Calculated properties

cubic WMn₂Ga in Fm3̄m, (110) face, thickness t = 6.2 Å by PET-OMat-S (machine-learned potential) → γ_surf 2.2 J m⁻²
WCo5 in P-62m, (10-10) surface, 11.3 Å film by PBEsol → mean NN distance 2.424 angstrom, separation of the film's two opposite outermost atomic planes 9.991 angstrom, shortest interatomic contact 2.371 angstrom
rutile vanadium dioxide, substitutional S on the O site, 1 out of 16 by r2SCAN (remark: doubtful) → substitution energy E_sub 3.5 eV
orthorhombic Ca₂PtAu in Amm2, substitutional Pd on the Pt site, 1 out of 6 by r2SCAN → substitution energy E_sub 0.5 eV